DFT results

Formula & Symmetry & Case & Method & Remark & Result \\
\hline
MgSc2O & R-3m & (10-14) facet & the study of a molecule's splitting in DFT (r2SCAN, on a path from the gas that only a learned potential relaxed) & on (10−14) & barrier to splitting gaseous H2 in r2SCAN 0 eV \\
NaSb5O8 & P-1 & (001) surface & DFT-r2SCAN & on (001), nearest to O and Sb & barrier to splitting gaseous H2 in r2SCAN 0.753 eV; transition-state energy for splitting H2 in r2SCAN 0.75 eV \\
Pd2Dy2Ge3 & Cmcm & (100) facet & DFT-r2SCAN & on (100), with the saddle 0.04 eV below the gas & barrier to splitting gaseous H2 in r2SCAN 0 eV \\
Al7Cu2Y3 & R-3m & (02-21) facet & the study of a molecule's splitting in DFT (r2SCAN, on a path from the gas that only a learned potential relaxed) & on (02−21) & barrier to splitting gaseous H2 in r2SCAN 0 eV \\
Zn2CdSe3 & Imm2 & (100) facet & DFT-r2SCAN & on (100), next to Se and Zn & barrier to splitting gaseous H2 in r2SCAN 1.294 eV; barrier to splitting adsorbed H2 in r2SCAN 1.35 eV; transition-state energy for splitting H2 in r2SCAN 1.29 eV; energy of H2's fragments side by side in r2SCAN 1.17 eV \\
Zr2TlC & P63/mmc & (0001) surface & DFT-r2SCAN & on the Zr side of (0001), nearest to Zr & barrier to splitting gaseous H2 in r2SCAN 0.12 eV; transition-state energy for splitting H2 in r2SCAN 0.12 eV \\
CuPd2H2 & I4/mmm & (001) facet & DFT-r2SCAN & on (001), nearest to Pd & barrier to splitting gaseous H2 in r2SCAN 0.18 eV; barrier to splitting adsorbed H2 in r2SCAN 0.27 eV; transition-state energy for splitting H2 in r2SCAN 0.18 eV; energy of H2's fragments side by side in r2SCAN -0.10 eV \\
Ca4Al2N & Cmmm & (100) surface & DFT-r2SCAN & on (100), next to Ca & barrier to splitting gaseous H2 in r2SCAN 0.05 eV; barrier to splitting adsorbed H2 in r2SCAN 0.13 eV; transition-state energy for splitting H2 in r2SCAN 0.05 eV \\
TlMg8 & C2/m & (001) facet & DFT-r2SCAN & on (001), next to Mg & barrier to splitting gaseous H2 in r2SCAN 0.903 eV; transition-state energy for splitting H2 in r2SCAN 0.90 eV; energy of H2's fragments side by side in r2SCAN -0.23 eV \\
In3AgMg6 & P21/m & (31-1) facet & DFT-r2SCAN & on (31−1), nearest to Mg & barrier to splitting gaseous H2 in r2SCAN 0.805 eV; transition-state energy for splitting H2 in r2SCAN 0.80 eV \\
Bi2Tl3K3 & Cmcm & (010) facet & DFT-r2SCAN & on (010), next to K and Tl & barrier to splitting gaseous H2 in r2SCAN 0.964 eV; transition-state energy for splitting H2 in r2SCAN 0.96 eV \\
Ag2Mg3La & P6/mmm & (10-10) facet & the study of a molecule's splitting in DFT (r2SCAN, on a path from the gas that only a learned potential relaxed) & on the LaMg side of (10−10) & barrier to splitting gaseous H2 in r2SCAN 0 eV \\
Fe6Ge2B & P-62m & (10-10) facet & the study of a molecule's splitting in DFT (r2SCAN, on a path from the gas that only a learned potential relaxed) & on (10−10) & barrier to splitting gaseous H2 in r2SCAN 0 eV \\
YGe3 & Cmcm & (010) facet & DFT-r2SCAN & on the Y side of (010), next to Y & barrier to splitting gaseous H2 in r2SCAN 0.27 eV; barrier to splitting adsorbed H2 in r2SCAN 0.43 eV; transition-state energy for splitting H2 in r2SCAN 0.27 eV; energy of H2's fragments side by side in r2SCAN -1.05 eV \\
chalcopyrite CdSiAs2 & - & (110) facet & DFT-r2SCAN & on (110), next to As and Cd & barrier to splitting gaseous H2 in r2SCAN 0.853 eV; energy of H2's fragments side by side in r2SCAN 0.69 eV; transition-state energy for splitting H2 in r2SCAN 0.85 eV \\
Mg7Tm & Cmcm & (001) facet & DFT-r2SCAN & on (001), with the saddle 0.14 eV below the gas & barrier to splitting gaseous H2 in r2SCAN 0 eV \\
Co5Sc2B4 & Fmmm & (010) facet & the study of a molecule's splitting in DFT (r2SCAN, on a path from the gas that only a learned potential relaxed) & on (010) & barrier to splitting gaseous H2 in r2SCAN 0 eV \\
Th3P4-type Nd3Se4 & - & (211) facet & DFT-r2SCAN & on the first side of (211), with the saddle 0.02 eV below the gas & barrier to splitting gaseous H2 in r2SCAN 0 eV \\
Mg16Sr3 & P63/mmc & (10-11) facet & DFT-r2SCAN & on the first side of (10−11), nearest to Sr & barrier to splitting gaseous H2 in r2SCAN 0.023 eV \\
Sc6BiS4 & Cmcm & (130) facet & the study of a molecule's splitting in DFT (r2SCAN, on a path from the gas that only a learned potential relaxed) & on (130) & barrier to splitting gaseous H2 in r2SCAN 0 eV \\
SrMg9Ag3 & C2/m & (11-1) surface & DFT-r2SCAN & on the second side of (11−1), nearest to Ag and Mg & barrier to splitting gaseous H2 in r2SCAN 0.373 eV \\
GaNi2Mg3 & Fd-3m & (110) facet & DFT-r2SCAN & on the Mg2Ni2Ga side of (110) & barrier to splitting gaseous H2 in r2SCAN 0 eV \\
GaCoZr & P-62m & (11-21) facet & DFT-r2SCAN & on the ZrCo side of (11−21), with the saddle 0.25 eV below the gas & barrier to splitting gaseous H2 in r2SCAN 0 eV \\
ScO & Pmmn & (031) facet & DFT-r2SCAN & on (031), with the saddle 0.17 eV below the gas & barrier to splitting gaseous H2 in r2SCAN 0 eV \\